HgCrO4 in Cmcm
functional: r2SCAN
polaron-renormalized electron effective mass: 4.5 mₑ

cubic Laves phase Ir2Yb
functional: r2SCAN
mean Bader charge on ytterbium atoms: 1.51 e
mean Bader charge on iridium atoms: -0.76 e

ruthenium ditelluride (RuTe2) in Pa-3, p-type carriers
functional: HSE06 with spin–orbit coupling
maximum power factor per unit relaxation time (PF/τ) at room temperature: 31 ×10¹⁰ W/(m K² s)
maximum power factor per unit relaxation time (PF/τ) at 600 K: 53 ×10¹⁰ W/(m K² s)
maximum power factor per unit relaxation time (PF/τ) at 900 K: 63 ×10¹⁰ W/(m K² s)

Au2CuPd2 in C2/m, Mössbauer hyperfine parameters of 197Au
functional: r2SCAN
ΔEQ(Au): 0.23 mm/s
gold electric field gradient (Vzz): 2.14 ×10²¹ V/m²
ηQ(Au): 0.05

nickel niobate (NiNb2O6) in Pbcn, Nb_Ni–Ni_Nb double antisite, charge: 0
functional: r2SCAN+U
site-exchange energy for two neighboring atoms: 1.35 eV

orthorhombic barium carbonate in Pnma, at 300 K
functional: r2SCAN
frequency below which phonons contribute 90% of κL in 100 nm grains: 140 cm^-1

Y3Mg3PtAu2 in P-62m, 197Au Mössbauer spectrum
functional: r2SCAN
ΔEQ(Au): 1.13 mm/s
gold electric field gradient (Vzz): 10.7 ×10²¹ V/m²
ηQ(Au): 0.00

HgCuAgSiS4 in I-4, substitutional Mn on the Cu site, in the growth that favours it most
functional: r2SCAN with HSE06 band edges
remark: further charges may be stable
formation energy at the VBM for charge state +1: -0.57 eV